Calculations on hexagonal WSe₂(0001) deposited on orthorhombic ScAlN₂(100) [wurtzite (11-20)] with r²SCAN+rVV10 with HSE06 band edges yield a ΔEv (WSe₂ relative to ScAlN₂) of -0.695 eV and a ΔEc (WSe₂ relative to ScAlN₂) of -3.49 eV.
With r²SCAN+rVV10 with HSE06 band edges, we obtain for chalcopyrite MgGeAs₂(110) deposited on tetragonal MnO₂(100) a ΔEv (MgGeAs₂ relative to MnO₂) of 1.16 eV and a ΔEc (MgGeAs₂ relative to MnO₂) of 0.899 eV.